DFT results

With TASK, we obtain for C_O accompanied by added H near the interface of an a-SiO2 layer on a-InGaZnO4 (model #2) (6.6 Å into the amorphous InGaZnO4 from interface 1) (remark: one site in one model; one charge is only metastable; a nearby site is lower; a lower state of another sort isn't counted; includes a wider rearrangement of the stack; its depth differs with its charge; the same calculation in HSE06 missed its lab check) a thermodynamic transition level ε(+3/+2) relative to the valence band maximum of amorphous InGaZnO4 of -1.06 eV.